First-principles data

r2SCAN with HSE06 band edges run on kesterite Ag2ZnGeS4 [I-4], Zn vacancy, in the growth that favours it most (remark: further charges may be stable) finished: ΔH_f (E_F = E_VBM + E_g/2) = 0.79 eV